First-principles data

With Hartree-Fock, we obtain for CsRb3Ag2PAs (Pm) (remark: doubtful: it includes the strain energy of another functional's geometry) an energy of mixing ΔE_mix (reference states: Cs4Ag2PAs and Rb4Ag2PAs, both in space group Amm2) of 4.814 meV/atom.